{"compound": "cubic CoSi2", "space_group": "Fm-3m, #225", "system": "fluorite-type structure, at 2 GPa hydrostatic tension, shear on (001) along [110] with other stresses relaxed, stress and strain relative to the dilated state", "method": "r2SCAN meta-GGA", "remark": "past the first instability in r2SCAN", "length of the most stretched Co–Si bond at 14% shear strain [angstrom]": 2.376}